Simulation summary

r²SCAN+rVV10 predicts that a short-circuited Pd(001)/PbZr₀.₅Ti₀.₅O₃(001)/Pd(001) capacitor with a tetragonal P4mm film (film of 17 cation planes with (Zr,Ti)O₂ termination, ordered alloy, fcc Pd strained to match the film, sharp interfaces with a single domain) (remark: not checked against measurements) has an out-of-plane polarization of the mid-film structure, evaluated at zero field of 76.7 μC/cm², an out-of-plane strain at the film centre with respect to bulk constrained to the same in-plane lattice of -0.7 % and an avg. out-of-plane polar cation–anion offset (bulk) of 0.42 angstrom.

r²SCAN+rVV10 predicts that a hexagonal wurtzite Ga₀.₆₇Sc₀.₃₃N(0001) slab between the Al-terminated (001) surfaces of two RhAl electrodes shorted together (8-cation-plane alloy film, zigzag-chain minority-cation order, CsCl-type RhAl strained to match, abrupt contacts, single-domain state) (remark: not checked against measurements) has an out-of-plane polarization Pz of the film's central structure, evaluated at zero field with the nonpolar layered hexagonal phase as the reference of 120.2 μC/cm², a D at the film center of 124.0 μC/cm², an out-of-plane strain at the film centre with respect to bulk constrained to the same in-plane lattice of 0.5 % and an avg. out-of-plane polar cation–anion offset (bulk) of 0.58 angstrom.

r²SCAN+rVV10 predicts that a shorted capacitor of polar (Pca21) HfO2 (001) between Mo(110) electrodes (8 cation planes thick, bcc Mo strained to fit the film, abrupt single-domain model, polarization counted from cubic fluorite, with 1/2 O removed for each outermost cation at its top interface, polarized away from the top interface) (remark: not checked against measurements) has a polarisation perpendicular to the film for its central atomic structure at E = 0, relative to Fm-3m fluorite of 59.2 μC/cm², a D at the film center of 61.2 μC/cm², an out-of-plane strain at the film centre with respect to bulk constrained to the same in-plane lattice of -0.3 % and an avg. out-of-plane polar cation–anion offset (bulk) of 0.29 angstrom.

r²SCAN+rVV10 gives a short-circuited Ir(001)/KNbO₃(001)/Ir(001) capacitor with a tetragonal P4mm film (film of 16 cation planes, NbO₂ (bottom) and KO (top) terminations, fcc Ir electrodes coherently strained to the film, sharp interfaces, monodomain, spontaneously switched from P down to P up) (remark: not checked against measurements; a band edge is near the Fermi level in r2SCAN+rVV10, so carriers may spill into the film) an out-of-plane polarization of the mid-film structure, evaluated at zero field of 35.1 μC/cm².